{"formula": "amorphous In-Ga oxide (In:Ga = 1:5)", "case": "O atom (of a hydroxyl; neighbours Ga at 1.82 Å (which has 4 O), Ga at 2.05 Å (6 O); H at 0.980 Å; 0.98 Å from the defect) at interstitial H (charge -1; as a hydroxyl; nearest metals Ga at 2.3 Å, Ga at 2.6 Å, In at 2.7 Å, Ga at 2.8 Å and Ga at 3.1 Å)", "xc": "r²SCAN", "remark": "not checked against measurements; a learned potential made the glass; metals trap two of the electrons, and in HSE06 such forms are almost never as stable as charge +1; without the cell's charged background, about 0.2 eV higher per unit of positive charge; with the core hole its sign may differ", "initial-state O 1s binding energy relative to the average for oxygen in the defect-free film [eV]": 1.09, "initial-state O 1s core-level shift (CLS) from the same atom's binding energy in the pristine structure [eV]": 0.81}
{"formula": "bixbyite In2O3", "sg": "Ia-3", "case": "C on O's site next to Mo on In's site, in its lowest form at each charge", "xc": "r²SCAN", "remark": "not checked against measurements", "lowest principal value of the elastic dipole tensor for q = +1, E_F = E_VBM (positive = expansive) [eV]": -3.3, "intermediate principal value of the elastic dipole tensor (positive = expansive) for charge state +1, Fermi level at the VBM [eV]": -1.7, "largest principal value of the elastic dipole tensor in charge state +1 with the Fermi level at the VBM (positive for lattice expansion) [eV]": 0.4}
{"formula": "splitting of Al(CH2CHCH2)(CH3)2* into Al(CH2CHCH2)(CH3)* and CH3* on the NiAl(100) surface with aluminum as the outermost layer", "xc": "harmonic transition-state theory on RPBE//rev-vdW-DF2", "200 °C forward rate constant, log10(k/s⁻¹)": 8.3, "300 °C forward rate constant, log10(k/s⁻¹)": 9.1, "400 °C forward rate constant, log10(k/s⁻¹)": 9.6, "log₁₀(k_−1/s⁻¹), reverse step, per site with θ = 1 for each reacting adsorbate, T = 300 °C": 3.3, "log10 γ at 300 °C, γ = reaction probability per gas-surface collision": 0.0}
{"formula": "(Y, V) co-doped rutile TiO2 with 1 Y and 1 V on Ti sites in 16 formula units", "case": "lowest in energy of the arrangements tried, relaxed to σ_ij = 0, P1 space group, indexed on the ideal rutile cell with a ≤ b", "xc": "r2SCAN+rVV10", "remark": "not checked against measurements; the rutile cell can't hold a distortion that may lower it; the cell is polar, so this may be a frozen ferroelectric's response; undoped rutile TiO2 comes out much too soft; includes local shifts around the defects", "ionic contribution to the polarization based on formal charges [μC/cm2]": 4.2}
{"formula": "Rh thermal ALD on Rh(100) with Rh(acac)(CO)2 as the precursor and NH3 as the co-reactant", "case": "doses: 10 Pa for 2 s then 100 Pa for 10 s, with 5 s purges, acac: acetylacetonate", "xc": "a mean-field microkinetic model on rev-vdW-DF2 (worse than guessing on published processes)", "remark": "this model missed its lab check; the model has no sink for the precursor's carbon, so any that stays limits growth; saturation is unsure, as dense layers rebuild the surface; no growth of Rh, with solid C favoured; that may be false, as this functional puts deposition too far uphill", "net areal density of Rh atoms added per cycle at 100 °C [atoms/nm²]": 0.00, "net areal density of Rh atoms added per cycle at 200 °C [atoms/nm²]": 0.00, "net areal density of Rh atoms added per cycle at 300 °C [atoms/nm²]": 0.00, "net areal density of Rh atoms added per cycle at 400 °C [atoms/nm²]": 0.14}
{"formula": "near-interface N vacancy in Al2O3/GaN(0001)", "case": "depth 0.9 Å in the GaN, N-polar (000-1) face against Al2O3, interface 2", "xc": "HSE", "remark": "one site in one model; one charge is only metastable; this method missed its lab check", "(+1/0) charge transition level above the VBM of GaN [eV]": 3.84, "(0/-1) charge transition level above the VBM of GaN [eV]": 3.86}
{"formula": "clean, adatom-reconstructed silicon(111)-2×2 surface", "case": "band of the Si-Si stretch of SiH bonded to two Cl and Si (mixed with the symmetric Si-Cl stretch of Cl bonded to Si; motion of the slab's own bonds; one mode per cell) at the reacting site after the step SiH2Cl2(g) → SiHCl2* + H* (at an adatom and the nearest rest atom (bare Si and bare Si)), slab model with a cell area of 1.5 nm²", "xc": "r2SCAN+rVV10", "remark": "the product may have lower forms; less sure, as it couples to atoms that were held", "weight of the assigned motion in the band [%]": 36}
{"formula": "bare monoclinic-phase HfO2 (-111) substrate", "case": "surface Hf atom (bonded to 6 O, and to Cl of the adsorbate; 1.1 Å below the adsorbate-free surface's top heavy atom; one of 2 alike) beside intact adsorbed TaCl5, coverage = 0.76/nm2", "xc": "r2SCAN on r2SCAN+rVV10 geometries", "Hf Bader charge (ground state) [e]": 2.64, "final-state Bader charge of Hf, including the core-hole charge [e]": 2.77, "initial-state Hf 4f7/2 CLS range over like atoms (max − min) [eV]": 0.14}
{"formula": "ferroelectric Pca2_1 HfO2(111) film sandwiched between Ru(0001) electrodes under short-circuit conditions", "case": "10 cation planes thick, hcp Ru strained to fit the film, abrupt single-domain model, polarization counted from cubic fluorite, planes counted from the interface that the polarization points away from", "xc": "r2SCAN+rVV10", "remark": "not checked against measurements", "mean Bader charge per cation in cation plane 7 [e]": 2.66, "mean Bader charge per cation in cation plane 8 [e]": 2.66, "mean Bader charge per cation in cation plane 9 [e]": 2.66, "mean Bader charge per cation in cation plane 10 [e]": 2.52}
{"formula": "thermal ALD of CuAl on Al/Cu-terminated η2-CuAl(001) (axes b < c < a) from Cu(P(CH3)3)(acac), then AlCl3, then H2", "case": "doses: 10 Pa for 2 s then 100 Pa for 10 s then 100 Pa for 10 s, with 5 s purges, acac: acetylacetonate", "xc": "a mean-field microkinetic model on r2SCAN+rVV10//rev-vdW-DF2 (worse than guessing on published processes)", "remark": "this model missed its lab check; growth from the precursor alone may be false; the model has no sink for the precursor's carbon, so any that stays limits growth; saturation is unsure, as dense layers rebuild the surface; no growth of CuAl, with solid Al2O3 favoured; that may be false, as this functional puts deposition too far uphill", "net areal density of Al atoms added per cycle at 100 °C [atoms/nm²]": 0.00, "net areal density of Cu atoms added per cycle at 100 °C [atoms/nm²]": 0.00, "net areal density of Al atoms added per cycle at 300 °C [atoms/nm²]": 0.00, "net areal density of Cu atoms added per cycle at 300 °C [atoms/nm²]": 0.00}
{"formula": "molybdenum at the [1-10] tilt Σ3 (111) symmetric coincidence-site-lattice grain boundary in BCC W", "case": "areal solute density 1/0.70 nm⁻²", "xc": "r²SCAN", "remark": "only its sign was checked against measurements", "solute-induced change in the work of separation per solute atom in the Rice-Wang model, lowest-energy site on either fracture surface (negative = embrittling) [eV]": -0.31, "change in work of separation per area, solute in the most favourable surface site on either side of the fracture [J/m2]": -0.07}
{"formula": "amorphous In-Zn oxide (In:Zn = 1:1)", "case": "O atom (bonded to 3 In; 2.80 Å from the defect) at interstitial H (charge -1; as H on metal; nearest metals Zn at 1.7 Å, In at 1.9 Å, Zn at 2.9 Å, Zn at 3.3 Å and Zn at 3.4 Å)", "xc": "r²SCAN", "remark": "not checked against measurements; a learned potential made the glass; usually not the lowest form at this charge; includes a lasting rearrangement of the glass; without the cell's charged background, about 0.2 eV higher per unit of positive charge; with the core hole its sign may differ", "initial-state O 1s binding energy relative to the average for oxygen in the defect-free film [eV]": -0.24, "initial-state O 1s core-level shift (CLS) from the same atom's binding energy in the pristine structure [eV]": -0.22}
{"formula": "one extra Sn atom in organosilicate glass (SiCOH) with a 1:1 methyl:Si ratio", "case": "charge state q = +1, lowest-energy site per supercell, averaged over supercells", "xc": "r²SCAN", "remark": "the glass is a bond-switching model", "net atomic charge of Sn from Bader analysis [e]": 0.84, "total spin moment of the cell [Bohr magnetons]": 1}
{"formula": "Zr", "sg": "P63/mmc", "case": "B trapped at a vacancy, B next to 6 Zr, including the vacancy's formation, B taken from α-rhombohedral B", "xc": "PBEsol on rescaled r2SCAN geometries", "remark": "not checked against measurements; a site further from the vacancy may bind it more", "dissolution energy neglecting zero-point vibrations [eV]": 1.77}
{"formula": "Si vacancy near the interface of nitrided SiO2 on the polar faces of 4H-SiC", "case": "1.3 Å into the 4H-SiC from interface 2, the C face, (000-1), of 4H-SiC against nitrided SiO2, at a site bonded to 2 C + 2 N", "xc": "HSE", "remark": "one site in one model; shallow levels aren't counted; the defect moves or rebonds away from this site; includes a wider rearrangement of the stack", "most stable defect charge state at the valence-band edge of 4H-SiC [e]": 2, "stable defect charge in the n-type limit (E_F = E_CBM) of 4H-SiC [e]": -2}
{"formula": "low-cristobalite SiO2(101) (single-silanol coverage: 4.9 nm⁻²)", "case": "band of the Si-O stretch of OH bonded to Si (mixed with the motion of the slab's own bonds; 2 modes per cell) at the reacting site after the step O-HfCl3* + tBuOH → O-HfCl2(OtBu)* + HCl (earlier: HfCl4 binds at O-H and loses Cl as HCl), slab model with a cell area of 1.6 nm²", "xc": "GGA-PBEsol", "remark": "not checked against measurements; the product may have lower forms", "infrared intensity per cell for polarization perpendicular to the surface [km/mol]": 42}
{"formula": "a free-standing (011) film of 8 cation layers cut from polar orthorhombic (Pca21) ZrO2", "case": "polar axis c, with 2 × (OH⁻ added on the positive face and H⁺ added on the negative face) per 38 Å² cell", "xc": "r2SCAN on r2SCAN+rVV10 geometries", "remark": "not checked against measurements; includes the effect of the field from its faces' net charge; the bare film is only metastable; it may have no barrier to the lower form; only metastable", "total-energy change per pair of compensating surface charges, relative to the bare film, with H2O consumed (negative if favored) [eV]": -1.683}
{"formula": "amorphous In-Zn-O with In:Zn = 1:2", "case": "In atom (bonded to 5 O; to 6 O without the defect; 2.19 Å from the defect) at an O vacancy (charge +2; the missing O was bonded to 3 In and 1 Zn; nearest metals In at 2.2 Å, Zn at 2.2 Å, In at 2.5 Å, In at 2.5 Å and Zn at 3.2 Å)", "xc": "HSE06 on r2SCAN geometries", "remark": "such values missed their lab check, which had only other elements; a learned potential made the glass; includes a lasting rearrangement of the glass; the sign means little, as η is near 1", "indium-115 quadrupolar coupling C_Q [MHz]": -268}
{"formula": "amorphous In-Ga-Zn-O (In:Ga:Zn = 1:3:2)", "case": "O atom (bonded to 1 In and 2 Ga; 3.79 Å from the defect) at an O vacancy (charge +2; the missing O was bonded to 2 Ga and 1 Zn; nearest metals Ga at 1.9 Å, Zn at 2.6 Å, Ga at 2.6 Å, Ga at 3.3 Å and Zn at 3.4 Å)", "xc": "LAK on r2SCAN geometries", "remark": "such values missed their lab check; a learned potential made the glass", "¹⁷O C_Q [MHz]": 4.18}
{"formula": "β-Si3N4(0001) with 6.0 F and 6.0 NH per nm²", "case": "etch step (*N)2(*NH)SiF + HF(g) + HF(g) → (*N)(*NH)SiF2 + *NH + HF(g) (HF breaking the Si-N back bond (to *N), with a second HF as the proton's relay), 1.50 nm² cell", "xc": "r2SCAN+rVV10", "remark": "one edge is a state of the slab's back", "energy of the highest occupied state of the initial slab, referenced to vacuum [eV]": -6.26, "energy of the lowest unoccupied state of the initial slab, referenced to vacuum [eV]": -1.67}
{"formula": "P vacancy (V_P) near the heterojunction of pseudomorphic In0.5Ga0.5As with InP(001)", "case": "in the InP, 2.3 Å away from interface 1", "xc": "HSE", "remark": "one site in one model; one charge is only metastable; this method missed its lab check", "(+3/+2) charge transition level above the VBM of In0.5Ga0.5As [eV]": -0.01, "(+3/+1) charge transition level above the VBM of In0.5Ga0.5As [eV]": -0.24, "(+2/+1) charge transition level above the VBM of In0.5Ga0.5As [eV]": -0.48, "(+1/0) charge transition level above the VBM of In0.5Ga0.5As [eV]": 0.67, "(+1/-1) charge transition level above the VBM of In0.5Ga0.5As [eV]": 0.59}
{"formula": "[Ge(C6H5O)(OH)4]- in aqueous media", "case": "trigonal bipyramidal, singlet, ligand bound by 1 phenolic O; ligand, in any protonation state: phenolate", "xc": "B3LYP-D4/C-PCM with no outer waters", "O-H bond distance (most positive H) [angstrom]": 0.970, "E_ZPE [kJ mol⁻¹]": 390.0, "co-ordination number of the germanium centre": 5}
{"formula": "Ga2O3 analogue of monolayer α-In2Se3", "case": "relaxed from a polar start, tetrahedral metal below and octahedral metal above", "xc": "r²SCAN", "remark": "not checked against measurements", "VBM relative to the vacuum level above [eV]": -8.928, "conduction band edge with respect to the vacuum level above the slab [eV]": -6.999}
{"formula": "hexagonal Ti2AlC", "sg": "P6_3/mmc", "case": "Fe_i", "xc": "RPBE on r2SCAN geometries", "Fe magnetic moment [Bohr magnetons]": 1.72}